First-principles data

| Formula | Symmetry | Theory | Result |
|---|---|---|---|
| RhAl5 | I4/mcm | DFT-r2SCAN | mean Bader atomic volume of rhodium 36.7 Å3; mean Bader atomic volume of aluminum 12.4 Å3 |
| ZrZnIn | C2/m | DFT-r2SCAN | mean Bader atomic volume of zirconium 17.4 Å3; mean Bader atomic volume of zinc 17.9 Å3; mean Bader atomic volume of indium 23.5 Å3 |
| MgRuIr2Ga4 | R-3m | DFT-r2SCAN | mean Bader atomic volume of magnesium 5.1 Å3; mean Bader atomic volume of ruthenium 16.1 Å3; mean Bader atomic volume of iridium 22.0 Å3; mean Bader atomic volume of gallium 12.2 Å3 |
| SrGe(PO4)2 | C2/m | DFT-r2SCAN | mean Bader atomic volume of strontium 17.5 Å3; mean Bader atomic volume of germanium 5.7 Å3; mean Bader atomic volume of phosphorus 2.8 Å3; mean Bader atomic volume of oxygen 14.6 Å3 |
| Sr2NpPuN4 | P2/m | DFT-r2SCAN | mean Bader atomic volume of strontium 17.4 Å3; mean Bader atomic volume of neptunium 17.5 Å3; mean Bader atomic volume of plutonium 17.5 Å3; mean Bader atomic volume of nitrogen 15.8 Å3 |
| Ti(SeO3)2 | P2_1/c | DFT-r2SCAN | mean Bader atomic volume of titanium 6.9 Å3; mean Bader atomic volume of selenium 15.4 Å3; mean Bader atomic volume of oxygen 14.9 Å3 |
| La4PdAg | P4/mcc | DFT-r2SCAN | mean Bader atomic volume of lanthanum 31.3 Å3; mean Bader atomic volume of palladium 28.1 Å3; mean Bader atomic volume of silver 30.1 Å3 |
| Fr2MoOCl5 | I4mm | r2SCAN+U+rVV10 | mean Bader atomic volume of francium 40.4 Å3; mean Bader atomic volume of molybdenum 11.2 Å3; mean Bader atomic volume of oxygen 19.1 Å3; mean Bader atomic volume of chlorine 30.8 Å3 |
| HfRh5Zn2 | I4/mmm | DFT-r2SCAN | mean Bader atomic volume of hafnium 11.7 Å3; mean Bader atomic volume of rhodium 16.1 Å3; mean Bader atomic volume of zinc 10.7 Å3 |
| Zr3Pt3ZnIn2 | Amm2 | DFT-r2SCAN | mean Bader atomic volume of zirconium 14.2 Å3; mean Bader atomic volume of platinum 24.9 Å3; mean Bader atomic volume of zinc 14.0 Å3; mean Bader atomic volume of indium 19.1 Å3 |
| Sc12Ni6Au | Im-3 | DFT-r2SCAN | mean Bader atomic volume of scandium 13.7 Å3; mean Bader atomic volume of nickel 23.8 Å3; mean Bader atomic volume of gold 40.4 Å3 |
| Na4UHf3S8 | R-3m | DFT-r2SCAN | mean Bader atomic volume of sodium 8.9 Å3; mean Bader atomic volume of uranium 19.8 Å3; mean Bader atomic volume of hafnium 13.5 Å3; mean Bader atomic volume of sulfur 28.6 Å3 |
| IrAl2 | Pnma | DFT-r2SCAN | mean Bader atomic volume of iridium 32.5 Å3; mean Bader atomic volume of aluminum 5.9 Å3 |
| Li3Co3FeO8 | C2/m | r2SCAN+U | mean Bader atomic volume of lithium 2.9 Å3; mean Bader atomic volume of cobalt 7.0 Å3; mean Bader atomic volume of iron 6.6 Å3; mean Bader atomic volume of oxygen 11.5 Å3 |
| Hg3Ga4I4 | C2/m | r2SCAN+rVV10 | mean Bader atomic volume of mercury 34.2 Å3; mean Bader atomic volume of gallium 22.4 Å3; mean Bader atomic volume of iodine 42.5 Å3 |
| calcium ferrite-type SrIn2O4 | - | DFT-r2SCAN | mean Bader atomic volume of strontium 15.5 Å3; mean Bader atomic volume of indium 11.8 Å3; mean Bader atomic volume of oxygen 13.5 Å3 |
| Ti3NbNi12 | P4/mmm | DFT-r2SCAN | mean Bader atomic volume of titanium 8.8 Å3; mean Bader atomic volume of niobium 12.2 Å3; mean Bader atomic volume of nickel 12.2 Å3 |
| La5ZnPb3 | P6_3/mcm | DFT-r2SCAN | mean Bader atomic volume of lanthanum 26.9 Å3; mean Bader atomic volume of zinc 26.9 Å3; mean Bader atomic volume of lead 43.4 Å3 |
| Ag5In2Sn | I4/mmm | DFT-r2SCAN | mean Bader atomic volume of silver 19.3 Å3; mean Bader atomic volume of indium 20.0 Å3; mean Bader atomic volume of tin 21.7 Å3 |
| C6H7Br2NO | P21/c | r2SCAN+rVV10 | mean Bader atomic volume of carbon 8.5 Å3; mean Bader atomic volume of hydrogen 5.9 Å3; mean Bader atomic volume of oxygen 17.3 Å3; mean Bader atomic volume of nitrogen 21.8 Å3; mean Bader atomic volume of bromine 34.1 Å3 |
| Sc(ClO4)2(OH)·H2O | P2_1/c | r2SCAN+rVV10 | mean Bader atomic volume of scandium 8.6 Å3; mean Bader atomic volume of hydrogen 1.7 Å3; mean Bader atomic volume of chlorine 5.2 Å3; mean Bader atomic volume of oxygen 15.8 Å3 |
| Sr4Au2N | I4/mmm | DFT-r2SCAN | mean Bader atomic volume of strontium 21.4 Å3; mean Bader atomic volume of gold 50.2 Å3; mean Bader atomic volume of nitrogen 20.0 Å3 |
| LiNbOsAl | F-43m | DFT-r2SCAN | mean Bader atomic volume of lithium 3.0 Å3; mean Bader atomic volume of niobium 15.4 Å3; mean Bader atomic volume of osmium 31.6 Å3; mean Bader atomic volume of aluminum 8.2 Å3 |
| HfZrTiPd4As4 | Pm | DFT-r2SCAN | mean Bader atomic volume of hafnium 13.7 Å3; mean Bader atomic volume of zirconium 13.9 Å3; mean Bader atomic volume of titanium 10.8 Å3; mean Bader atomic volume of palladium 18.2 Å3; mean Bader atomic volume of arsenic 20.8 Å3 |